Computed values

GeSe, two-dimensional (2D) nanosheet; PBEsol; electron affinity (EA): 3.44 eV
Sb2WO6 (Aea2, No. 41); PBEsol; maximum first-shell bond length around antimony: 2.308 Å
NbZrHf2S8 (P-4m2, No. 115); MACE-MPA-0 (machine-learned potential); V/N: 20.2 A^3/atom
TiS2 (P-3m1), +3% biaxial strain in the (0001) plane; GFN1-xTB (tight binding) (remark: doubtful: it relaxed to a cell whose proportions differ from the given one's by over 8%); density of states N(E) averaged over approximately EF ± 0.2 eV: 0.463 states/eV per atom; ⟨vF⟩: 0.968 10⁵ m/s; E_strain: 12.33 meV per atom; direction-averaged in-plane stress σip (positive for tension): 3.378 GPa
CoAgNi (P3m1); vdW-DF-cx (remark: doubtful); magnetization M: 0.00 μ_B/atom
tetragonal TiPbO3, (001) in-plane biaxial strain of -1.6%; PBE (remark: doubtful: it relaxed to a cell whose proportions differ from the given one's by over 8%); E_strain: 3.820 meV per atom; direction-averaged in-plane stress σip (positive for tension): -2.748 GPa
GaInSc2O6 (R3, No. 146); LDA; orientationally averaged effective hole mass (harmonic average): 1.911 mₑ
GeSn5N8 (Pm, No. 6); HSEsol; calculated band gap: 1.25 eV
antiperovskite ZnCNi3; PBEsol; density of states N(E) averaged over approximately EF ± 0.2 eV: 0.808 states/eV per atom
Zn2SSe (P-4m2), -1.6% biaxial strain in the (001) plane; HSE06@PBE; calculated band gap: 2.74 eV
MnPTe3 (C2/m, No. 12); LDA; magnetization M: 0.00 μ_B/atom
SnCa6GeO2 (P4/mmm, No. 123); LDA (remark: doubtful); VRH shear modulus G: 50.64 GPa; Hill-averaged Young's modulus: 120.6 GPa; c11: 135.2 GPa; c12: 24.19 GPa; c13: 34.42 GPa; c33: 127.6 GPa
MoReO6 (P4mm, No. 99); PET-OMAD-S (machine-learned potential); bulk modulus: 223 GPa
Bi2CuAgLi4 (R3m, No. 160); PBE+D3(BJ); density of states N(E) averaged over approximately EF ± 0.2 eV: 0.062 states/eV per atom
CuPt-ordered AlGaAs2 (R3m, No. 160); HSE06@PBE; calculated band gap: 1.38 eV
WV (Cmmm, No. 65); revPBE; total density of states (TDOS) at EF: 0.991 states/eV per atom; ⟨vF⟩: 4.574 10⁵ m/s